{"compound": "MnPS3", "space_group": "P-31m", "method": "r2SCAN+rVV10", "hole mass (in the ab plane) [m_e]": 3.8, "hole mass (along c) [m_e]": 4.5}
{"compound": "AgPd2O3", "space_group": "P-3m1", "method": "r²SCAN", "distance to the next valence band [eV]": 0.00}
{"compound": "WCo2Ni6", "space_group": "C2/m, no. 12", "method": "r²SCAN", "resistivity times mean free path along worst axis [×10⁻¹⁶ Ω m²]": 13.8, "spin polarisation of current [%]": -4}
{"compound": "ScMn2Al", "space_group": "P4mm, no. 99", "method": "r²SCAN", "interband ε2 (0.5 eV)": 53, "interband ε2 (0.75 eV)": 37, "interband ε2 (1 eV)": 39, "interband ε2 (1.25 eV)": 30, "interband ε2 (1.5 eV)": 28, "interband ε2 (2 eV)": 24}
{"compound": "CaMnB4", "space_group": "Cmmm, no. 65", "method": "r²SCAN", "energy of formation [eV per atom]": -0.4}
{"compound": "Hf4BiAsP2", "space_group": "P-6m2, no. 187", "method": "r²SCAN", "states at the Fermi level [per eV per atom]": 0.21}
{"compound": "K3ScSb2S6", "space_group": "C2/m, no. 12", "method": "r2SCAN+rVV10", "energy of formation [eV per atom]": -1.2}
{"compound": "Ba2Cu3GaSn4", "space_group": "P-4m2, no. 115", "method": "r²SCAN", "mean Bader basin volume (Ba) [Å³]": 26.5, "mean Bader basin volume (Cu) [Å³]": 18.7, "mean Bader basin volume (Ga) [Å³]": 20.9, "mean Bader basin volume (Sn) [Å³]": 27.8}